First-principles data

formula & symmetry & case & theory & result \\
\hline
NaLaLi$_{2}$Cl$_{6}$ & R3 & - & r2SCAN0+SOC & atomic volume 23.8 Å^3/atom \\
Cd2Zn3S2Se3 & Imm2 & +1.5% biaxial strain in the (001) plane, other dimensions held & CHGNet 0.3.0+D3(BJ) (machine-learned potential) & elastic strain energy 3.886 meV per atom; average of the two in-plane principal stresses (tension taken as positive) 1.650 GPa \\
Hf$_{5}$Se & C2/m & - & HSE06 & atomic volume 21.3 Å^3/atom \\
MnCoSi4 & P4/mmm & - & PBEsol & elastic stiffness coefficient c$_{33}$ 434.6 GPa; elastic stiffness coefficient c$_{44}$ 109.8 GPa; largest atomic spin magnetic moment 0.085 Bohr magnetons; ν$_{H}$ 0.266; polycrystalline longitudinal sound velocity 8.044 km s⁻¹; speed of sound (shear waves, polycrystal) 4.541 km s⁻¹ \\